First-principles data

Within r²SCAN+rVV10, BiCu$_2$O$_6$P (Pnma) is found to have a density of 6.53 g/cm³, an energy above competing phases of 33 meV/atom and a cohesive energy of 4.72 eV/atom.
Bi$_2$Se$_5$Si (C2/m) was studied in r²SCAN+rVV10, where its net magnetic moment equals 0.00 μB per atom.